First-principles data

Calculations on the potassium barium platinum oxide K₂BaPtO₄ (space group I-4m2) with hybrid DFT (HSE06) (remark: doubtful) yield a theoretical smallest direct gap of 0.613 eV.
Calculations on HfZr₂SiC₄ (space group P3m1) (-0.75% biaxial strain in the (11-20) plane) with DD-r2SCANH yield a theoretical band gap of 1.35 eV.